First-principles data

Crystal  Symmetry  Method  Theoretical direct gap Eg,dir [eV]
Sc2InAl3Mg3O12  Cm  B3LYP  5.915